First-principles data

Formula & Method & Remark & Result \\
\hline
O-site N dopant in a-InGaZnO₄ (270 K/ps quench) & HSE & a learned potential made the glass; not checked against measurements, and a related check on crystals missed; the sites that gave a value needn't be typical & σ(ΔE_rxn) over sites for filling V_O from ½N₂ (q = 0 → -1, EF = EC) 0.54 eV; σ(ΔE_rxn) over sites for filling V_O from ½N₂ (q = +2 → -1, EF = EC) 0.94 eV \\
F_O defect in a-In-Ga-Zn-O with a cation ratio of In:Ga:Zn = 1:4:1 & r²SCAN & a learned potential made the glass; not checked against measurements & σ(ΔE_rxn) over sites for filling V_O from ½F₂ (q = 0 → +1, EF = EC) 0.46 eV; σ(ΔE_rxn) over sites for filling V_O from ½F₂ (q = +2 → +1, EF = EC) 0.47 eV \\
Cl on O's site in amorphous In-Ga-Zn oxide (In:Ga:Zn = 4:1:1) & HISS & a learned potential made the glass; not checked against measurements; the sites that gave a value needn't be typical & σ(ΔE_rxn) over sites for filling V_O from ½Cl₂ (q = +2 → +1, EF = EC) 0.76 eV \\
N_O defect in a-In-Ga-Zn-O with a cation ratio of In:Ga:Zn = 3:1:1 & DD-PBE0 & a learned potential made the glass; not checked against measurements, and a related check on crystals missed; the sites that gave a value needn't be typical & σ(ΔE_rxn) over sites for filling V_O from ½N₂ (q = +2 → -1, EF = EC) 1.00 eV \\